Computed values

LaYAl2O6 (P4/mmm)
functional: PBE
ΔH$_{mix}$ relative to LaAlO$_{3}$ (Pm-3m) and YAlO$_{3}$ (Pm-3m): 4.083 meV per atom

LaY$_{3}$Al$_{4}$O$_{12}$ (Im-3m)
functional: PBE
remark: doubtful: the cell and its end members may not have kept one structure
ΔH$_{mix}$ relative to LaAlO$_{3}$ (Pm-3m) and YAlO$_{3}$ (Pm-3m): 3.137 meV per atom